Computed values

## gaseous CrO2, name: chromium dioxide
B2GP-PLYP-D3(BJ)//ωB97X-D3(BJ) results
remark: this method's mean absolute error is over its lab check's limit; spin-contaminated
adiabatic electron affinity: 2.19 eV

## gaseous CrCp, name: (cyclopentadienyl)chromium
r2SCAN-D4//ωB97X-D3(BJ) results
adiabatic electron affinity: 1.11 eV

## gaseous As(NEt2)2(OH), name: bis(diethylamino)(hydroxy)arsine
PBE0-D3(BJ)//ωB97X-D3(BJ) results
remark: not checked against measurements; the ion is at best metastable
adiabatic electron affinity: -0.52 eV
VDE of the anion: 1.37 eV

## gaseous Ru(vtms)(CO)2, name: dicarbonyl(vinyltrimethylsilane)ruthenium
ωB97M-V//ωB97X-D3(BJ) results
remark: not checked against measurements
adiabatic electron affinity: 1.55 eV

## gaseous RhCp(CO)(NCMe), name: (acetonitrile)(carbonyl)(cyclopentadienyl)rhodium
r2SCAN-D4//ωB97X-D3(BJ) results
remark: not checked against measurements; the ion may have a lower form
electron affinity (adiabatic, anion rearranged): 0.86 eV

## gaseous TaO(OH), name: hydroxooxotantalum
B2GP-PLYP-D3(BJ)//ωB97X-D3(BJ) results
remark: not checked against measurements; lacks much of the ion's spin-orbit lowering
adiabatic electron affinity: 1.20 eV

## gaseous Hf(OMe)3(OSiMe3), name: trimethoxo(trimethylsiloxo)hafnium
PBE0-D3(BJ)//ωB97X-D3(BJ) results
remark: not checked against measurements; the ion is at best metastable
adiabatic electron affinity: -0.60 eV
VDE of the anion: 1.26 eV

## gaseous WCl5(NCMe), name: (acetonitrile)pentachlorotungsten
ωB97M-V//ωB97X-D3(BJ) results
remark: not checked against measurements; the ion may have a lower form
adiabatic electron affinity: 3.21 eV

## gaseous GeH3(hmds), name: (bis(trimethylsilyl)amino)germane
ωB97M-V//ωB97X-D3(BJ) results
remark: not checked against measurements; the ion is at best metastable
adiabatic electron affinity: -0.49 eV
VDE of the anion: 1.70 eV

## gaseous Rh(NH2)2, name: diamidorhodium
CCSD(T)//ωB97X-D3(BJ) results
remark: not checked against measurements; a ground state's spin is unsure; this method's vertical and adiabatic electronic energies are in an impossible order, so at least one is poor
adiabatic electron affinity: 1.30 eV

## gaseous Sb(NEtMe)2(OH), name: bis(ethylmethylamido)(hydroxo)antimony
B2GP-PLYP-D3(BJ)//ωB97X-D3(BJ) results
remark: not checked against measurements; the ion is at best metastable
adiabatic electron affinity: -0.10 eV
VDE of the anion: 1.19 eV

## gaseous Zr(NCO)(NMe2)2, name: bis(dimethylamido)(isocyanato)zirconium
ωB97M-V//ωB97X-D3(BJ) results
remark: not checked against measurements
adiabatic electron affinity: 0.48 eV